Calculated properties

bixbyite Sc<sub>2</sub>O<sub>3</sub>, arsenic interstitial (As<sub>i</sub>) by DFT-r2SCAN (remark: the guest may have taken a host atom's site) → As–Sc nearest-neighbour bond length for charge -3 2.35 angstrom